{"compound": "Ca3InN3", "space_group": "Cmcm", "system": "neutral N_i center, 28 atoms/cell", "method": "AM05", "theoretical HOMO-LUMO energy gap ΔEHL [eV]": 0.100}
{"compound": "Ta2WB6", "space_group": "R-3m", "method": "HSE06", "remark": "doubtful: it includes the strain energy of another functional's geometry", "E_form [eV per atom]": -0.5}
{"compound": "HfRuPdGa(100) surface", "space_group": "I-4m2", "system": "10.5 Å thick", "method": "optB88-vdW", "density of states N(E) averaged over approximately EF ± 0.2 eV [states/eV per atom]": 0.541}
{"compound": "YHf5N6(010) surface", "space_group": "C2/m", "system": "4.8 Å thick", "method": "PET-OMat-S (machine-learned potential)", "specific surface energy [J/m²]": 2.9}